DFT results

Calculations on tetragonal La₂FeIr₄Si₃ (space group P4̄m2, No. 115) with HSE (remark: not the ground state) yield a calculated bandgap energy of 0.00 eV. Calculations on tetragonal ScAuIn₅ (space group P4/mmm, No. 123) with GGA-PBEsol yield an enthalpy of formation of -0.24 eV atom⁻¹.